According to HSE06@PBE, Ge3Si3N8 [Cc] has a calculated band gap of 4.91 eV. At the HSE06@PBE level, Be2C [Fm-3m] shows a calculated band gap of 1.91 eV.